We ran DFT-HSE06 on a Gd atom occupying a W lattice site in 2H-tungsten disulphide (remark: the carriers may be the host's own; not converged with the cell's size; not checked against measurements; 4f levels left out) and found that its (2-/1-) level relative to the valence band maximum is 0.93 eV and its (2-/1-) level's depth below the conduction band minimum is 0.66 eV.

When Cl in an interstitial position in rhombohedral molybdenum(IV) sulfide is calculated with DD-RSH-CAM (remark: a lower state may be missing; this method missed its lab check), the (1-/1+) level relative to the valence band maximum is 0.68 eV and the (1-/1+) level's depth below the conduction band minimum is 0.70 eV.

We ran r2SCAN+rVV10 + spin-orbit coupling on H adatom on freestanding monolayer 1T-ZrS₂ (remark: a shallow level, mostly set by the cell's size; depends on the cell's size; such values missed their lab check) and found that its (0/1+) level relative to the valence band maximum is 1.27 eV, its (0/1+) level's depth below the conduction band minimum is 0.23 eV and its (+1/0) transition level referenced to vacuum is -5.49 eV.

When interstitial Au in β-Si3N4 in P63/m is calculated with DFT-HSE06 (remark: a lower state may be missing; spin-orbit coupling matters here, and is left out; less sure for a partly filled d or f shell; a charge may not be stable; the host's gap may be too narrow; this method missed its lab check), the (0/1+) level relative to the valence band maximum is 3.30 eV, the (0/1+) level's depth below the conduction band minimum is 2.47 eV, the (1-/0) level relative to the valence band maximum is 3.44 eV and the (1-/0) level's depth below the conduction band minimum is 2.32 eV.

When a Se atom occupying a N lattice site in sinoite (disilicon dinitride oxide) is calculated with G₀W₀@r2SCAN + r2SCAN relaxation energies (remark: the host's gap may be too narrow; the carriers probably lie mostly on the host's atoms; not converged with the cell's size; not checked against measurements), the (1-/1+) level relative to the valence band maximum is 4.90 eV.

We ran G₀W₀@r2SCAN + r2SCAN relaxation energies on a Si atom occupying an O lattice site in o-hafnium dioxide in Pca2₁, orthorhombic (Wyckoff 4a site, coordinated by 3 Hf and 1 O, mean neighbour distance 2.21 Å) (remark: the host's gap may be too narrow; not converged with the cell's size; not checked against measurements) and found that its (2-/0) level relative to the valence band maximum is 4.81 eV.

We ran r2SCAN+rVV10 on a vacancy of Ga in free-standing monolayer GaTe (remark: such values missed their lab check) and found that its (2-/1-) level relative to the valence band maximum is 2.41 eV, its (2-/1-) level's depth below the conduction band minimum is -0.56 eV and its (-1/-2) transition level referenced to vacuum is -3.13 eV.

We ran dielectric-dependent range-separated hybrid r2SCAN on Ti adatom on a freestanding 2H-WSe₂ monolayer (remark: such values missed their lab check) and found that its (1+/2+) level relative to the valence band maximum is 0.24 eV, its (1+/2+) level's depth below the conduction band minimum is 2.34 eV and its (+2/+1) transition level referenced to vacuum is -5.53 eV.

We ran DFT-HSE06 on a Mg atom occupying an In lattice site in indium gallium zinc oxide (ZnInGaO₄) in R3m, rhombohedral (remark: the host's gap may be too narrow; not checked against measurements) and found that its (1-/1+) level relative to the valence band maximum is 0.47 eV and its (1-/1+) level's depth below the conduction band minimum is 2.56 eV.

When N on O's site next to interstitial H in monoclinic ZrO2 in P21/c (in its lowest form at each charge) is calculated with DFT-HSE06 (remark: the pair may not be bound; its two charges lie on unlike sites or axes; not checked against measurements), the (2-/0) level relative to the valence band maximum is 4.50 eV, the pressure derivative of the (0/-2) level position above the valence-band maximum is 10 meV/GPa and the linear pressure coefficient of E_CBM − ε(0/-2) is -14 meV/GPa.

We ran G₀W₀@r2SCAN + r2SCAN relaxation energies on P in an interstitial position in w-aluminum nitride (remark: a lower state may be missing; an unsure finite-size correction; the host's gap may be too narrow; not converged with the cell's size; not checked against measurements) and found that its (1+/3+) level relative to the valence band maximum is 2.35 eV.

We ran DD-r2SCAN on a complex of an O vacancy defect and H in an interstitial position in ordered Hf₀.₅Zr₀.₅O₂ in Pc, monoclinic (ordered alloy, ground-state structure in each charge state) (remark: its two charges lie on unlike sites or axes; not checked against measurements) and found that its (2-/1-) level relative to the valence band maximum is 5.57 eV, its pressure derivative of the (-1/-2) level position above the valence-band maximum is 10 meV/GPa and its linear pressure coefficient of E_CBM − ε(-1/-2) is 3 meV/GPa.

We ran HISS on a S atom occupying an O lattice site in α-aluminium oxide in R3̄c, rhombohedral (net magnetization 1 μB (q = +5), 0 μB (q = +4)) (remark: it has rearranged away from the named sites; an unsure charge correction; this method missed its lab check) and found that its (4+/5+) level relative to the valence band maximum is 1.59 eV and its (4+/5+) level's depth below the conduction band minimum is 7.86 eV.

When an extra Ru atom in H-free amorphous silicon oxycarbide with 9% C (averaged over the lowest-energy site in each cell) is calculated with PBEsol on r2SCAN geometries (remark: not checked against measurements; the glass is a bond-switching model; this method may prefer other sites; inside a band), the (2+/3+) level relative to the valence band maximum is -0.23 eV.

When Nb on B's site in h-BN in P63/mmc is calculated with DD-RSH-CAM (remark: less sure for a partly filled d or f shell), the (2-/1-) level relative to the valence band maximum is 5.94 eV and the (2-/1-) level's depth below the conduction band minimum is 0.79 eV.

We ran DD-r2SCAN on an Ag atom occupying a Ga lattice site in beta-gallia in C2/m, monoclinic (most favourable atomic arrangement for each defect charge) (remark: not checked against measurements) and found that its (1-/0) level relative to the valence band maximum is 2.98 eV, its pressure derivative of the (0/-1) level position above the valence-band maximum is 20 meV/GPa and its linear pressure coefficient of E_CBM − ε(0/-1) is 24 meV/GPa.

When Sb on Si's site next to a vacancy of Si in diamond cubic Si in Fd-3m (net spin 1 μB at charge 0 and 0 μB at charge -1, in a metastable form at charge 0) is calculated with DD-r2SCAN (remark: the spin is unsure; may be a broken-symmetry spin state; it has rearranged away from the named sites), the (1-/0) level relative to the valence band maximum is 0.82 eV and the (1-/0) level's depth below the conduction band minimum is 0.33 eV.

We ran DFT-HSE06 on Se adatom on freestanding monolayer 1T-ZrSe₂ (remark: the defect holds the carrier little better than the perfect sheet does; the carrier is lower when delocalised; one charge is never the lowest in HSE06 (negative U); such values missed their lab check) and found that its (0/1+) level relative to the valence band maximum is -0.31 eV, its (0/1+) level's depth below the conduction band minimum is 1.52 eV and its (+1/0) transition level referenced to vacuum is -6.49 eV.

We ran DD-RSH-CAM on Ag in an interstitial position in ordered In₀.₁₂₅Al₀.₈₇₅N in Cm, monoclinic (chemically ordered alloy) (remark: a lower state may be missing; less sure for a partly filled d or f shell; this method missed its lab check) and found that its (1+/2+) level relative to the valence band maximum is 0.79 eV, its (1+/2+) level's depth below the conduction band minimum is 4.43 eV, its (1-/1+) level relative to the valence band maximum is 5.04 eV and its (1-/1+) level's depth below the conduction band minimum is 0.18 eV.

We ran DD-RSH-CAM on N in an interstitial position in periclase (magnesia) (remark: a lower state may be missing; the guest may have taken a host atom's site; the host's gap may be too wide; this method missed its lab check) and found that its (3-/1-) level relative to the valence band maximum is 7.67 eV and its (3-/1-) level's depth below the conduction band minimum is 0.85 eV.

We ran r2SCAN with HSE06 band edges on Ta on C's site in 4H-SiC in P63mc (on the 2a site with 4 Si neighbours at a mean 1.89 Å) (remark: spin-orbit coupling matters here, and is left out; less sure for a partly filled d or f shell; the host's gap may be too narrow) and found that its (1+/2+) level relative to the valence band maximum is 1.36 eV and its (1+/2+) level's depth below the conduction band minimum is 1.78 eV.

We ran r2SCAN+rVV10 with HSE06 band edges on F in an interstitial position in arsenic(III) selenide (As₂Se₃) in C2/m, monoclinic (remark: a lower state may be missing; this method missed its lab check) and found that its (1-/1+) level relative to the valence band maximum is 0.39 eV and its (1-/1+) level's depth below the conduction band minimum is 0.67 eV.

We ran DFT-HSE06 on an adatom of Ti on free-standing monolayer GeS (puckered) (remark: the defect holds the carrier little better than the perfect sheet does; the same atoms are lower as another defect; such values missed their lab check) and found that its (1-/0) level relative to the valence band maximum is 2.55 eV, its (1-/0) level's depth below the conduction band minimum is -0.09 eV and its (0/-1) transition level referenced to vacuum is -3.04 eV.

When an adatom of Y on free-standing monolayer 2H-MoSe2 is calculated with dielectric-dependent range-separated hybrid r2SCAN (remark: the defect holds the carrier little better than the perfect sheet does; the same atoms are lower as another defect; such values missed their lab check), the (1-/0) level relative to the valence band maximum is 2.44 eV, the (1-/0) level's depth below the conduction band minimum is -0.01 eV and the (0/-1) transition level referenced to vacuum is -3.54 eV.